DFT results

| formula | symmetry | method | result |
|---|---|---|---|
| cubic intermetallic NbRu<sub>2</sub> | Fd-3m, cubic | MACE-MPA-0 (machine-learned potential) | shear modulus (Hill average) 44.48 GPa; Young's modulus (Hill average) 124.9 GPa; elastic constant C11 256.5 GPa; elastic constant C12 196.0 GPa; elastic constant C44 57.58 GPa; Poisson's ratio (Hill average) 0.404 |
| CrCo5 | P-62m | SevenNet-l3i5 (machine-learned potential) | shear modulus (Hill average) 72.62 GPa; Young's modulus (Hill average) 190.6 GPa; elastic constant C11 254.8 GPa; elastic constant C12 130.5 GPa; elastic constant C13 104.2 GPa; elastic constant C33 340.8 GPa |
| monoclinic ordered GaAs<sub>0.75</sub>P<sub>0.25</sub> | Cm, monoclinic | PET-OMAD-S (machine-learned potential) | shear modulus (Hill average) 38.72 GPa; Young's modulus (Hill average) 97.31 GPa; highest zone-centre vibration of the computed cell 333.3 cm⁻¹; energy of mixing from GaAs and GaP in the P63mc structure 4.660 meV/atom; Poisson's ratio (Hill average) 0.257; Vickers hardness (empirical estimate) 5.846 GPa |
| Zn7Se2S4Te | Cm | PET-OMAD-S (machine-learned potential) | shear modulus (Hill average) 30.57 GPa; Young's modulus (Hill average) 79.56 GPa; highest zone-centre vibration of the computed cell 322.7 cm⁻¹; energy of mixing from Zn7Se6Te and Zn7S6Te in the Imm2 structure 4.446 meV/atom; Poisson's ratio (Hill average) 0.301; longitudinal speed of sound in a polycrystal 4.696 km/s |
| orthorhombic Na<sub>2</sub>CdI<sub>4</sub> (sodium cadmium iodide) | Cmmm, orthorhombic | MACE-MPA-0 (machine-learned potential) | shear modulus (Hill average) 5.86 GPa; Young's modulus (Hill average) 14.82 GPa; Poisson's ratio (Hill average) 0.264; longitudinal speed of sound in a polycrystal 2.112 km/s; transverse speed of sound in a polycrystal 1.196 km/s; elastic Debye temperature 117.2 K |
| monoclinic ordered Rb<sub>0.75</sub>K<sub>0.25</sub>I<sub>2</sub> | Cm, monoclinic | r2SCAN | shear modulus (Hill average) 2.57 GPa; Young's modulus (Hill average) 7.04 GPa; Poisson's ratio (Hill average) 0.369; longitudinal speed of sound in a polycrystal 1.863 km/s; transverse speed of sound in a polycrystal 0.849 km/s |
| tetragonal ordered Hf<sub>1.5</sub>Ti<sub>0.5</sub>Pd | P4mm, tetragonal | PET-OMat-S (machine-learned potential) | shear modulus (Hill average) 47.10 GPa; Young's modulus (Hill average) 126.2 GPa; elastic constant C11 197.2 GPa; elastic constant C12 87.18 GPa; elastic constant C13 115.6 GPa; elastic constant C33 151.3 GPa |
| K3ScCl6 | R-3 | MACE-MPA-0 (machine-learned potential) | shear modulus (Hill average) 6.67 GPa; Young's modulus (Hill average) 17.54 GPa; elastic constant C11 28.23 GPa; elastic constant C12 13.82 GPa; elastic constant C13 9.57 GPa; elastic constant C33 21.62 GPa |